{"formula": "AlC2RuZr4", "sg": "P-6m2, no. 187", "xc": "HSE06", "mean density of states in a window of roughly ±0.4 eV centred on EF [states/eV per atom]": 0.437}
{"formula": "La2BiTe", "sg": "R-3m", "case": "P substituting for Te, 1 in 7", "xc": "r²SCAN+SOC", "mean density of states in a window of roughly ±0.4 eV centred on EF [states/eV per atom]": 0.446}
{"formula": "Mo2PtTi", "sg": "P42/mmc, no. 131", "xc": "r²SCAN", "mean density of states in a window of roughly ±0.4 eV centred on EF [states/eV per atom]": 1.079}
{"formula": "Cu3Au-type Cu3Pd", "case": "substitutional Re impurity at the Pd site, 1/8 substitution", "xc": "TM", "mean density of states in a window of roughly ±0.4 eV centred on EF [states/eV per atom]": 0.505}
{"formula": "MgRu2Sc3", "sg": "P4/mmm, no. 123", "case": "substitutional Ag impurity at the Mg site, dopant: Ag, 11.1%", "xc": "LDA", "mean density of states in a window of roughly ±0.4 eV centred on EF [states/eV per atom]": 0.605}
{"formula": "RhCo3", "sg": "P63/mmc", "case": "neutral Rh-on-Co antisite, 24-atom cell", "xc": "r²SCAN", "mean density of states in a window of roughly ±0.4 eV centred on EF [states/eV per atom]": 0.817, "degree of spin polarisation around EF [%]": -58.02, "net spin magnetic moment per cell [μ_B]": 37.68, "largest single-site spin moment (m_max) [μ_B]": 2.022}
{"formula": "Al3Cu2", "sg": "P-3m1, no. 164", "xc": "PBEsol", "mean density of states in a window of roughly ±0.4 eV centred on EF [states/eV per atom]": 0.272}
{"formula": "Al3Ga3N4P2", "sg": "P3m1, no. 156", "xc": "HSE06", "mean density of states in a window of roughly ±0.4 eV centred on EF [states/eV per atom]": 0.026}
{"formula": "LaMgNi2Si2", "sg": "P-3m1, no. 164", "case": "neutral Mg-on-La antisite defect, supercell size: 24 atoms", "xc": "r²SCAN+SOC", "mean density of states in a window of roughly ±0.4 eV centred on EF [states/eV per atom]": 0.525}
{"formula": "Al2AsIn4N5", "sg": "Cm, no. 8", "case": "neutral vacant In site (site 1 of 4), supercell size: 36 atoms", "xc": "r²SCAN+D3(BJ)", "mean density of states in a window of roughly ±0.4 eV centred on EF [states/eV per atom]": 0.207}
{"formula": "AlCo2Si2", "sg": "P-3m1, no. 164", "case": "substitutional Zn impurity at the Co site, 1/12 substitution", "xc": "PBEsol", "mean density of states in a window of roughly ±0.4 eV centred on EF [states/eV per atom]": 0.253}
{"formula": "B1 tantalum carbide", "xc": "optB88-vdW", "mean density of states in a window of roughly ±0.4 eV centred on EF [states/eV per atom]": 0.318}